Formula, Space group, Case, Functional, Remark, Isotropic ²⁷Al HFCC [MHz], ²⁷Al anisotropic hyperfine constant b (A∥ = a + 2b) [MHz]
α-Al2O3, #167, "H(i)-Mg(Al) complex, charge -1, spin 1/2, about C3 symmetry, nucleus: Al with 6 O at 1.86 to 1.98 Å, 2.77 Å from the atom with the most spin, mean of 3 alike", HSE06, this charge is never the stable one; the isotropic part lacks core polarization, -2.68, 0.71